LaTa3O9 (Pnma)
functional: HSE06
ΔHf: -3.15 eV atom⁻¹

tetragonal magnesium zinc sulfide (MgZnS2) (P-4m2)
functional: HSE06
calculated bandgap: 3.82 eV

cubic intermetallic V3W (Fm-3m), (221) surface
functional: r2SCAN
surface energy σ: 2.92 J/m^2

orthorhombic barium molybdenum oxide (Ba2MoO5) (Pna21)
functional: r2SCAN, for one domain at 0 K
absolute c-axis piezoelectric strain coefficient d33: 27.7 pC/N

rhombohedral magnesium iridium technetium oxide (Mg2IrTcO6) (R3)
functional: r2SCAN
ΔHf: -1.92 eV atom⁻¹

orthorhombic BiMgCdAlTe2 (Imm2)
functional: G0W0 from r2SCAN, with spin-orbit coupling where it matters, averaged at 300 K, over all directions
direction-averaged hole mass from G0W0: 0.52 m_e

BaW6Te6 (P-6), (12-30) surface
functional: r2SCAN+rVV10
surface energy σ: 0.40 J/m^2

tetragonal Cu2CdSiS4 (P-42m)
functional: HSE06
ΔHf: -0.62 eV atom⁻¹

rhombohedral BiGeSe3 (R3m)
functional: r2SCAN+rVV10
rigidity modulus: 10 GPa
Young's modulus: 28 GPa

CaAuSn (F-43m), (331) surface
functional: r2SCAN
surface energy σ: 0.81 J/m^2

Li2AgSb (F-43m), (331) surface
functional: r2SCAN+rVV10
remark: may be polar
surface energy σ: 0.69 J/m^2

orthorhombic KLiBa2Ag2Po2Te4 (Pmmn)
functional: r2SCAN+rVV10
incompressibility: 34 GPa

cubic NbFeSb (niobium iron antimonide) (F-43m)
functional: perturbation theory (r2SCAN)
clamped-ion permittivity ε∞ used for AMSET transport calculations: 22.0

rhombohedral NiSnO3 (nickel stannate) (R3c), temperature: 300, mass of: Sn, mass: 195.1
functional: Boltzmann equation in r2SCAN+U, with Sn's mass set to 195.1
remark: without scattering by spins
orientation-averaged phonon thermal conductivity at 300 K from the Boltzmann transport equation using r²SCAN+U and a modified mass for one element: 19.61 W m⁻¹ K⁻¹
lattice thermal conductivity along the most conductive direction at 300 K from the Boltzmann transport equation (r2SCAN+U, atomic mass of one element changed): 22.14 W m⁻¹ K⁻¹
lattice thermal conductivity along the least conductive direction at 300 K (BTE, r2SCAN+U, atomic mass of one element modified): 18.35 W m⁻¹ K⁻¹
ratio of κph in the most conductive direction to that in the least conductive at 300 K with one element assigned a different mass (BTE, r2SCAN with Hubbard U): 1.21
r2SCAN+U BTE mean phonon thermal conductivity κph at 300 K with no isotope disorder and the mass of one element substituted: 20.26 W m⁻¹ K⁻¹
κL along a at 300 K (r2SCAN+U BTE, one element's mass changed): 18.35 W m⁻¹ K⁻¹

tetragonal intermetallic Pt2Au4Zn (I4/mmm)
functional: r2SCAN
mass density: 18.20 g/cc
decomposition energy ΔEd (compound minus competing phases): 16 meV per atom
cohesive energy (E_coh): 3.94 eV atom⁻¹
density of states at the Fermi energy: 0.30 per eV per atom

triclinic lithium aluminum oxide (Li4Al20O31) (P1)
functional: r2SCAN
mass density: 3.58 g/cc
decomposition energy ΔEd (compound minus competing phases): 31 meV per atom
cohesive energy (E_coh): 6.18 eV atom⁻¹

In2BrCl2 (P4/mmm), (100) surface
functional: r2SCAN+rVV10
remark: perhaps lowered by a distortion
surface energy σ: 0.01 J/m^2

ZnSb2 (P21/c), temperature: 300
functional: r2SCAN+rVV10
r2SCAN-BTE phonon thermal conductivity at 300 K, maximised over all directions: 8.73 W m⁻¹ K⁻¹
isotopically pure average lattice thermal conductivity at 300 K (r2SCAN, BTE): 6.70 W m⁻¹ K⁻¹
Γ_4ph/Γ_total of heat-carrying phonons at 300 K (r2SCAN, BTE): 12.0 %
MFP below which phonons contribute 50% of κ_lat at 300 K (r²SCAN, BTE): 140.4 nm
lattice thermal conductivity along the a axis at 300 K from the Boltzmann transport equation with r2SCAN: 5.73 W m⁻¹ K⁻¹
BTE-calculated b-direction phonon thermal conductivity κph at 300 K in r2SCAN: 5.64 W m⁻¹ K⁻¹

TaWSi4 (P4/nmm), (103) surface
functional: r2SCAN
surface energy σ: 2.24 J/m^2

hexagonal titanium beryllium carbide (TiBeC) (P63/mmc)
functional: r2SCAN
incompressibility: 229 GPa

rhombohedral intermetallic Ca7Sn2Bi2 (R-3m), temperature: 900, bands: hse06, doping: 19
functional: Boltzmann transport with scattering in proportion to the density of states (r2SCAN's bands fitted to HSE06's, with spin-orbit coupling)
Seebeck coefficient at 900 K and an electron concentration of 10¹⁹ cm⁻³ (scattering rate proportional to the DOS): -431 μV K⁻¹
Seebeck coefficient at 900 K and a hole concentration of 10¹⁹ cm⁻³ (scattering rate proportional to the DOS): 411 μV K⁻¹

trigonal intermetallic Rb3KBa2Cu2 (P3m1), spin-orbit: if heavy
functional: r2SCAN
logarithmic average phonon frequency ω_log in r2SCAN, including any spin-orbit correction: 6.4 meV
electron–phonon coupling constant times mean square phonon energy: 14 meV²

rhombohedral gallium aluminum oxide (GaAlO3) (R3c)
functional: a fit to the RPA's screening (on r2SCAN's bands)
inverse screening length: 1.51 Å⁻¹

Ga2SnSe3 (P3m1)
functional: r2SCAN+rVV10
magnetic moment: 0.00 μB/atom